When an O atom (bonded to 1 In, 1 Ga and 1 Zn; 3.79 Å from the defect) at interstitial H (charge -1; as a hydroxyl; nearest metals In at 2.6 Å, Zn at 2.7 Å, In at 2.7 Å, Ga at 3.0 Å and Ga at 3.1 Å) in low-density non-crystalline InGaZnO4 (mass density 4.75 g/cm³) is calculated with DFT-r2SCAN (remark: not checked against measurements; a learned potential made the glass; metals trap two of the electrons, and in HSE06 such forms are almost never as stable as charge +1; without the cell's charged background, about 0.2 eV higher per unit of positive charge; with the core hole its sign may differ), the initial-state O 1s binding-energy shift (relative to its element's mean in the defect-free film) is 0.60 eV and the initial-state O 1s binding-energy shift (relative to the same atom without the defect) is 0.15 eV.